Calculated properties

- anatase (TiO2)_8 containing 4 substitutional Si at Ti positions, one special quasirandom structure, stress-free, space group P2221, axes of the ideal anatase cell ordered a ≤ b: PBEsol on r2SCAN+rVV10 geometries (remark: not checked against measurements) mean Born effective charge Z*_aa of Si 4.38 e, bb component of the Born effective charge tensor averaged over Si sites 4.38 e, average Born effective charge of Si along the c axis 4.32 e, mean Born effective charge Z*_aa of Ti 5.58 e, bb component of the Born effective charge tensor averaged over Ti sites 5.58 e, average Born effective charge of Ti along the c axis 4.85 e